According to r2SCAN+rVV10, a gain peak (mostly the symmetric N-H stretch of NH2 bonded to Si) in the infrared difference spectrum (after less before, reacting groups only, field normal to the surface, 20 cm-1 line width) of the step NH3(g) → NH2* + H* (at two bonded surface atoms (bare Si and bare Si)) on Si(110) covered with hydrogen except at the reacting site (cell covering 1.3 square nanometres) (remark: not checked against measurements; the product may have lower forms) has a gain in integrated IR intensity per cell, taken as that of one line of matching height of 1.3 km/mol.

According to r2SCAN+rVV10, a gain peak (mostly the O-H stretch of OH bonded to Si; the higher in wavenumber of 2 such) in the infrared difference spectrum (after less before, reacting groups only, field normal to the surface, 20 cm-1 line width) of the step O-HfCl3* + Me2NNH2 → O-HfCl2(NHNMe2)* + HCl (earlier: HfCl4 binds at O-H and loses Cl as HCl) on α-cristobalite SiO2(101) slab bearing 4.9 single silanols (≡Si-OH) per square nanometer of surface (cell covering 1.6 square nanometres) (remark: not checked against measurements; the product may have lower forms) has a gain in integrated IR intensity per cell, taken as that of one line of matching height of 41 km/mol.